r2SCAN run on amorphous Ga2O3, Ga atom (bonded to 4 O; 3.27 Å from the defect) at an O vacancy (charge 0; the missing O was bonded to 3 Ga; nearest metals Ga at 1.4 Å, Ga at 1.5 Å, Ga at 2.3 Å, Ga at 3.3 Å and Ga at 3.3 Å) (remark: not checked against measurements; a learned potential made the glass; with the core hole its sign may differ) finished: initial-state Ga 1s core-level shift (CLS) from the mean Ga binding energy in the defect-free film = 0.02 eV, Ga 1s binding energy shift in the initial-state approximation, relative to the same atom without the defect = -0.02 eV
r2SCAN run on amorphous 1:2:1 indium-gallium-zinc oxide, Ga atom (bonded to 4 O; 3.40 Å from the defect) at interstitial H (charge +1; as a hydroxyl; nearest metals Ga at 2.5 Å, Zn at 2.5 Å, Zn at 2.6 Å, In at 2.8 Å and Ga at 3.0 Å) (remark: not checked against measurements; a learned potential made the glass; without the cell's charged background, about 0.2 eV higher per unit of positive charge; with the core hole its sign may differ) finished: initial-state Ga 1s core-level shift (CLS) from the mean Ga binding energy in the defect-free film = 0.32 eV, Ga 1s binding energy shift in the initial-state approximation, relative to the same atom without the defect = 0.11 eV
r2SCAN run on amorphous Ga-Zn mixed oxide with a molar Ga-to-Zn ratio of 1:1, Ga atom (bonded to 4 O; 3.33 Å from the defect) at an O vacancy holding one H (charge +1; as H on metal; the missing O was bonded to 2 Ga and 1 Zn; nearest metals Zn at 1.9 Å, Ga at 2.0 Å, Ga at 3.1 Å, Zn at 3.3 Å and Zn at 3.5 Å) (remark: not checked against measurements; a learned potential made the glass; without the cell's charged background, about 0.2 eV higher per unit of positive charge; with the core hole its sign may differ) finished: initial-state Ga 1s core-level shift (CLS) from the mean Ga binding energy in the defect-free film = 0.15 eV, Ga 1s binding energy shift in the initial-state approximation, relative to the same atom without the defect = 0.09 eV